Task: estimate the ωB97M-V//ωB97X-D3(BJ) result for gaseous Ti(C5Me5)H3 (name: trihydrido(pentamethylcyclopentadienyl)titanium).
Answer: Ti(3d) character of the attached electron's orbital at the anion's equilibrium geometry 89 %, C(2p) character of the attached electron's orbital at the anion's equilibrium geometry 5 % and rms radius of the added electron's orbital at the anion equilibrium geometry 1.3 Å